compound & space group & system & theory & remark & result \\
\hline
cubic Ga$_4$As$_3$N & P-43m, #215 & - & DFT (PBE) & - & mean atomic volume 20.2 Å3/atom \\
Zr$_4$N$_4$Cl$_3$Br & - & neutral Cl vacancy defect (VCl) (site 1 of 2) in a sheet, 36-atom cell & DFT (PBEsol) & doubtful: the moment doesn't fit the electron count, so bands are partly filled on this k-mesh & net spin magnetic moment per cell 0.778 Bohr magnetons; highest spin moment of any atom 0.048 Bohr magnetons \\
tetragonal RuFe$_2$Ni & P4/mmm, #123 & (110) slab, 8.4 Å film & DFT (r2SCAN) & - & D(E) averaged from about 0.2 eV below to about 0.2 eV above E$_F$ 0.694 states/eV per atom; spin polarisation in the vicinity of the Fermi level -17.28 %; highest spin moment of any atom 3.275 Bohr magnetons \\
rhombohedral NiClI & R3m, #160 & freestanding sheet, 2 layers & r2SCAN+rVV10 & - & magnetic moment 0.66 μB per atom \\
Pd3P & - & (010) film, about 7 Å thick, with Au for the outermost Pd & r2SCAN+SOC & - & work function Φ 5.02 eV \\
tetragonal TiRuNiAl & P4mm, #99 & (110) slab, 6.4 Å film & DFT (PBEsol) & - & mean nearest-neighbor separation 2.491 Å; geometric slab thickness excluding atomic radii 4.401 Å; minimum interatomic distance 2.391 Å \\
W2SSe3 & P2/m & sheet, 2 layers & HSE06@PBE & - & ionization potential (IP) 5.42 eV \\
monoclinic InScO$_3$ & C2/m, #12 & (001) slab, 6.6 Å film & DFT (PBEsol) & - & mean nearest-neighbor separation 2.089 Å; geometric slab thickness excluding atomic radii 4.361 Å; minimum interatomic distance 2.041 Å \\
orthorhombic ZrTiNbN$_3$ & Imm2, #44 & (010) slab, 4.4 Å film & DFT (r2SCAN) & - & work function Φ 2.54 eV \\
rock salt yttrium mononitride & Fm-3m, #225 & neutral Cu at an interstitial site (Cu$_{i}$), 32-atom cell, N-rich & MACE-MPA-0 (machine-learned potential) & - & energy of formation 5.03 eV \\
orthorhombic TaTi$_3$Si$_4$ & Pmmm, #47 & Sb substituting for Si (SbSi) (site 2 of 2), 1 in 16 & DFT (r2SCAN) & - & D(E) averaged from about 0.4 eV below to about 0.4 eV above E$_F$ 0.536 states/eV per atom \\
CaMgF4 & Cmmm & (010) surface, 3.6 Å film & DFT (PBEsol) & - & EA 2.93 eV \\
monoclinic Sn$_2$GeSe$_6$ & C2/m, #12 & freestanding sheet, 1 layer & r2SCAN+rVV10 & - & computed band gap 0.60 eV \\
SiO2 & P6322 & Ag substituting for Si, 1 in 12 & PBEsol+D3 & doubtful: the cell's symmetry or starting geometry may have kept it from a lower structure & highest spin moment of any atom 0.807 Bohr magnetons \\
W3MoS7Te & Cm & sheet, 2 layers & DFT (LDA) & doubtful & EA 3.90 eV \\
monoclinic B$_2$PN & Cm, #8 & - & DFT (PBEsol) & - & static k value 9.2 \\
monoclinic La$_2$C$_2$IBr & Cm, #8 & - & PBE+D3(BJ) & - & E$_f$ -1.18 eV per atom \\
NiSiAs & F-43m & (110) surface, 7.9 Å film & revPBE & doubtful: it includes the strain energy of another functional's geometry & specific surface energy 0.55 J m-2 \\
hexagonal LaCl3 & P63/m & neutral O interstitial, 24-atom cell, La-rich & r2SCAN+rVV10 & doubtful: it includes the strain energy of another functional's geometry & energy of formation 0.72 eV \\
trigonal In$_2$GaSbAs$_2$ & P3m1, #156 & - & DFT (LDA) & - & D(E) averaged from about 0.4 eV below to about 0.4 eV above E$_F$ 0.085 states/eV per atom \\
rhombohedral bismuth(III) telluride (Bi$_2$Te$_3$) & R-3m, #166 & freestanding sheet, 1 layer & PET-OMat-S+D3(BJ) (machine-learned potential) & - & cleavage energy E$_{cl}$ 0.40 J m-2 \\
monoclinic In$_4$Ga$_2$Se$_5$S & Cm, #8 & - & PBE+D3(BJ) & - & CBM effective mass 0.09 m₀ \\
CdMnTe2 & P3m1 & (11-20) surface, 9.0 Å film & DFT (r2SCAN) & not the ground state; doubtful: it includes the strain energy of another functional's geometry & specific surface energy 0.29 J m-2 \\
monoclinic Al$_2$Ga$_2$AsPSb$_2$ & Pm, #6 & neutral Al vacancy defect (VAl) (next to 1 As and 3 Sb), 32-atom cell, from the pure elements & DFT (PBE) & - & energy of formation 1.67 eV \\